SrMnSn (P4/nmm) by r²SCAN -> average on-site IFC (Sr) 60 N/m, average on-site IFC (Mn) 72 N/m, average on-site IFC (Sn) 92 N/m
Na3OsH7 (P42/mnm) by r²SCAN -> average on-site IFC (Na) 40 N/m, average on-site IFC (Os) 693 N/m, average on-site IFC (H) 96 N/m